DFT results

SnGeSe2 (P2_1/m) | r2SCAN+rVV10 | volume per atom 24.8 Å3/atom
Ca2Mg(PO4)2·2H2O (P-1) | r2SCAN | stiffness coefficient c45 1.3 GPa | stiffness coefficient c46 -0.7 GPa | stiffness coefficient c56 3.8 GPa
Rb2HAsO4·6H2O (Cc) | HSE06 | calculated direct gap E_g^dir 6.27 eV | calculated band gap with SOC 6.20 eV
CrMn2 (P6_3/mmc) | r2SCAN | average net Bader charge per Cr atom 0.41 e | average net Bader charge per Mn atom -0.21 e